* rhombohedral BiAsSe₃ (R3m), atomically thin sheet, number of layers: 1: HISS E_vac − E_CBM 4.87 eV
* tetragonal NiCu₃ (110) (P4/mmm), 5.3 Å slab: HSE06 computed band-gap energy 0.00 eV [experiment: bulk Cu0.75Ni0.25 (alloy, Fm-3m): band gap = 0 eV (metallic, no gap)]
* InGa2TeSe2 (P3m1), neutral Ga vacancy (next to 1 In and 3 Se), 48-atom cell: DSH computed HOMO-LUMO gap 0.176 eV, maximum site-projected spin moment 0.085 μB
* cubic ScIrBi (110) (F-43m), 9.0 Å slab: PBEsol specific surface energy 1.18 J m-2
* rhombohedral Y₂CI₂ (R-3m), atomically thin sheet, number of layers: 1: r²SCAN+D3(BJ) E_f -1.35 eV/atom
* tetragonal YScRuAg (P4mm), neutral boron at an interstitial site, 32-atom supercell, elemental reference states: r²SCAN+D3(BJ)-ATM E_form 0.64 eV
* tetragonal Ni₂Cu (I4₁/amd): HISS computed band-gap energy 0.00 eV
* alpha-TiCr₂: OFR2 electronic DOS in a window of about ±0.4 eV centered on the Fermi energy 0.641 states/eV per atom
* SnI₂O₆F₂, atomically thin sheet: HSE06 lattice parameter a 5.515 Å, b lattice parameter 6.187 Å, thickness excluding van der Waals radii 2.565 Å
* triclinic BaCaRu₂O₈ (P-1), nitrogen atom occupying an oxygen lattice site (4-fold site), site fraction 1/24: HSE12 computed largest spacing between adjacent energy levels near the Fermi level 2.475 eV, computed HOMO-LUMO gap 2.475 eV, net magnetic moment of the simulation cell (spin only) 11 μB, maximum site-projected spin moment 0.970 μB
* hexagonal Mn₃Ni (0001) (P6₃/mmc), 3.9 Å slab: LDA WF 5.40 eV
* triclinic CoSi₃₁ (P1), dopants far apart: PBEsol (remark: doubtful: a label or description may not fit the structure that was computed) energy change ΔE on forming the pair from isolated defects 0.377 eV
* monoclinic La₆GeTe₃S₂ (C2/m): PBEsol volume 29.3 Å^3/atom
* SrMg6Zn4 (P-6m2), neutral Mg vacancy (11-fold site), 33-atom cell, from the pure elements: HSE06 (remark: doubtful: it includes the strain energy of another functional's geometry) E_form 1.16 eV
* trigonal TiSiC₂ (P3m1): r²SCAN E_f -0.26 eV/atom
* Tl4NiPtBr8 (I4/mmm): PBEsol (remark: doubtful) hole effective mass (harmonic mean over directions) 1.366 m_0